{"compound": "InGa4AsBi4", "space_group": "R3m", "method": "PET-OMat-S (machine-learned potential)", "ΔE_f [eV per atom]": 0.02}
{"compound": "ordered LaCo2Sb0.5As1.5", "space_group": "Amm2", "method": "SevenNet-0 (machine-learned potential)", "ΔE_f [eV per atom]": -0.72}